Simulation summary

1. polar Pca2₁ phase of HfO₂ with 6.25 cat.% Mg and compensating vacancies on 3.12% of O sites, (001) film at 0% biaxial strain, one quasi-random Hf30Mg2O62 cell: DFT (LDA) (remark: not checked against measurements) tr(ε^S)/3 (static, relative) 21.1, out-of-plane static dielectric constant at fixed strain 22.5, ε_∞ (mean) 5.00, static dielectric constant along the long a axis at fixed strain 18.6, ε_22^S (static) 22.2, static dielectric constant parallel to the polarization axis c at constant strain 22.5
2. AlN(10-10), with one OH on each top Al and one H on each top N, after replacing 2.2 OH per nm² by Cl, 0.93 nm² cell: rev-vdW-DF2//r2SCAN+rVV10 (remark: the starting surface has a lower form) vacuum potential energy step change from the unmodified surface, relative to the deep-slab potential 0.59 eV
3. Br-loss channel forming CHI₂⁻ in DEA to gaseous CHBrI₂: ωB97M-V//ωB97X-D3(BJ) (remark: not checked against measurements) reaction threshold energy from thermochemistry at 0 K 0.55 eV
4. splitting of an adsorbed C₂H₂ molecule into 2 CH adspecies on Ni(111): r2SCAN+rVV10//rev-vdW-DF2 (remark: not checked against measurements) surface reaction energy ΔE, each adsorbate in its own cell 0.52 eV
5. gas-phase dissociative electron attachment e⁻ + GeMe3(O2CH) → GeMe2(O2CH) + CH3⁻: ωB97M-V//ωB97X-D3(BJ) (remark: not checked against measurements) reaction threshold energy from thermochemistry at 0 K 3.43 eV
6. the reaction SiCl2F* → SiClF* + Cl* on Ni/Si-terminated NiSi(111): rev-vdW-DF2 transition-state Si–Cl bond length for the bond being broken 3.07 Å, magnitude of the TS imaginary frequency with the slab atoms held fixed 43 cm⁻¹, net charge on the adsorbate at the saddle point (Bader partitioning) -0.48 e, zero-point vibrational energy correction to the forward reaction barrier -0.02 eV
7. C40 NbSi₂: r2SCAN + spin-orbit coupling (remark: not checked against measurements) Sharvin conductance per unit area through the (0001) plane 0.347 ×10¹⁵ S/m², Sharvin conductance per unit area through the (101̄0) plane 0.353 ×10¹⁵ S/m², Sharvin conductance per unit area through the (112̄0) plane 0.364 ×10¹⁵ S/m², Sharvin conductance per unit area through the (101̄1) plane 0.378 ×10¹⁵ S/m², orientation-averaged ballistic conductance per unit area 0.371 ×10¹⁵ S/m²
8. F at the coherent interface of W(001) with TiN(001), substituting on the most compressed W site, one solute atom per 0.80 nm², matched at 1:1 surface cells, rotated by 0°, TiN strained by 5.9% and 5.9%: DFT-r2SCAN (remark: not checked against measurements; an idealized interface, with no sites tried inside the TiN; a lower, rearranged form isn't counted) E_seg vs. substitutional solute in bulk W (E_seg < 0: segregation favored) -0.62 eV